{"compound": "Bi2S2Se", "space_group": "P2/m", "method": "PBE+D3(BJ)", "formation energy from the elements [eV per atom]": -0.46}
{"compound": "intermetallic PdCd3", "space_group": "Pm-3m", "system": "neutral native palladium interstitial (Pd_i), 32-atom cell, Pd-rich", "method": "GGA-PBEsol", "remark": "doubtful", "E_f [eV]": 1.65}
{"compound": "hcp Pt", "space_group": "P63/mmc", "system": "(11-20) surface, 5.5 Å film", "method": "GGA-PBE", "surface energy [J m⁻²]": 1.79, "lab value": "Pt (phase not stated): mean surface energy = 2.28 J/m² (at melting point)"}
{"compound": "ScTe2Sb3Se", "space_group": "R3m", "system": "(11-20) facet, 6.2 Å film", "method": "GGA-PBE", "nearest-neighbor distance averaged over all atoms [Å]": 2.816, "separation of the film's two opposite outermost atomic planes [Å]": 5.584, "closest atom–atom distance [Å]": 2.577}
{"compound": "magnesium zinc oxide MgZnO2", "space_group": "R3m", "system": "(11-20) facet, 9.8 Å film", "method": "GGA-PBE", "nearest-neighbor distance averaged over all atoms [Å]": 1.945, "separation of the film's two opposite outermost atomic planes [Å]": 8.183, "closest atom–atom distance [Å]": 1.865}
{"compound": "Sr-122", "space_group": "I4/mmm", "method": "DFT-LDA", "remark": "doubtful: it includes the strain energy of another functional's geometry", "formation energy from the elements [eV per atom]": -0.66}
{"compound": "indium aluminum antimonide In2AlSb3", "space_group": "I-4m2", "system": "(100) facet, 9.2 Å film", "method": "PBEsol+D3(BJ)", "ionisation energy [eV]": 4.51}
{"compound": "barium pernitride", "space_group": "C2/c", "system": "(010) facet, 4.4 Å film", "method": "r²SCAN", "electron work function [eV]": 1.53}
{"compound": "intermetallic HfTiW4", "space_group": "F-43m", "system": "neutral hafnium on the tungsten site (Hf_W), 24-atom cell", "method": "GGA-PBE", "mean outward NN displacement Δr around the defect [Å]": 0.044, "largest displacement of a host atom [Å]": 0.053}
{"compound": "ScCu2N2I", "space_group": "P-6m2", "system": "(11-20) facet, 6.5 Å film", "method": "PET-MAD-S 1.6 (machine-learned potential)", "surface energy [J m⁻²]": 0.57}
{"compound": "intermetallic Al2CoCu", "space_group": "P4/mmm", "method": "GGA-PBEsol", "theoretical band gap [eV]": 0.00}
{"compound": "yttrium tantalum carbide YTaC2", "space_group": "R-3m", "system": "(11-20) facet, 6.5 Å film", "method": "RPBE", "remark": "doubtful: it includes the strain energy of another functional's geometry", "surface energy [J m⁻²]": 2.09}
{"compound": "NaSnP", "space_group": "P63mc", "system": "(11-20) surface, 3.8 Å film", "method": "GGA-PBE", "remark": "doubtful: it includes the strain energy of another functional's geometry", "surface energy [J m⁻²]": 0.47}
{"compound": "intermetallic TiNbRu2", "space_group": "P4/mmm", "system": "(110) facet, 6.6 Å film", "method": "GGA-PBE", "surface energy [J m⁻²]": 2.27}
{"compound": "delafossite InCuO2", "space_group": "R-3m", "system": "(10-10) facet, 4.8 Å film", "method": "AM05+U", "remark": "doubtful: it includes the strain energy of another functional's geometry", "surface energy [J m⁻²]": 1.43}
{"compound": "HfZrTiMoSi8", "space_group": "P2", "method": "r²SCAN", "electronic density of states near the Fermi level (within about 0.4 eV) [states/eV per atom]": 0.309}